formula; symmetry; case; experiment; functional; ionisation energy [eV]
cyclododecasulfur (S); -; (101) face; -; r²SCAN+rVV10; 6.16
Be2Sb2O7; P-1; (001) surface; -; DFT-PBEsol; 7.63
YSc3O6; P21/m; (30-1) surface; -; DFT-r2SCAN; 6.22
Cu2RhIrRe2S8 (100); #121; -; -; DFT-r2SCAN; 4.81
BaBe(BF4)F3 (001); #4; -; -; DFT-r2SCAN; 10.81
ZnGa6PbAs8 (110); #216; -; -; DFT-r2SCAN; 4.98
cubic SrF2 (111); -; -; SrF2 (Fm-3m): ionisation energy = 10.96 eV (printed as work function, Fermi energy plus half the gap); DFT-r2SCAN; 8.11
Ga3AlO6 (010); #2; -; -; DFT-r2SCAN; 7.20
AgInS2 (11-20); #166; -; -; DFT-r2SCAN; 5.55
RbFeMoO5; P21; (001) surface; -; DFT-r2SCAN; 5.87
BiInO3 (010); #2; -; -; DFT-r2SCAN; 5.54
NaBi2InSe4; R-3m; (0001) surface; -; r²SCAN+rVV10; 5.20